Computed values

orthorhombic TaRuB (space group Pmma) / PBE / shear modulus: 148 GPa / Young's modulus: 379 GPa
rhombohedral Ni2Ga3Sb (space group R-3m) / r2SCAN / shear modulus: 23 GPa / Young's modulus: 59 GPa